{"formula": "gaseous Co(CF3)(CO)4", "case": "name: tetracarbonyl(trifluoromethyl)cobalt", "xc": "B2GP-PLYP-D3(BJ)//ωB97X-D3(BJ)", "remark": "not checked against measurements; the double hybrid and the other functionals disagree; spin-contaminated", "vertical electron affinity [eV]": -0.80, "EA (adiabatic) [eV]": 0.10, "VDE of the anion [eV]": 1.57}